GGA-PBEsol run on LiZnPS4 in I-4, -3% biaxial strain in the (001) plane finished: lowest optical phonon frequency at Γ (imaginary shown as negative) = 81.77 cm^-1, average high-frequency dielectric constant = 5.127, long-wavelength index of refraction (isotropic average) = 2.264, n_e − n_o = 0.051
PBE0 run on germanium carbide in P63/mmc, P = 2 GPa finished: calculated electronic band gap = 1.4 eV
GGA-PBEsol run on SnAuMgLi in F-43m finished: D(E) averaged from about 0.2 eV below to about 0.2 eV above E_F = 0.179 states/eV per atom
PBE+D3(BJ) run on SnTaSe4 in P-3m1 finished: formation energy from the elements = -0.4 eV atom⁻¹
LDA run on V2HfO6 in C222, ferromagnetic finished: total magnetic moment per atom = 0.2 Bohr magnetons per atom
revTPSS run on NbTaN2 in P4/mmm finished: formation energy from the elements = -1.0 eV atom⁻¹
r²SCAN run on AsTaSe4, atomically thin sheet (remark: doubtful) finished: ionisation energy = 5.5 eV
SevenNet-l3i5+D3(BJ) (machine-learned potential) run on HgZnSSe in R3m, at 4 GPa (remark: without LO-TO splitting) finished: maximum zone-center phonon frequency (no LO-TO splitting) = 300 cm^-1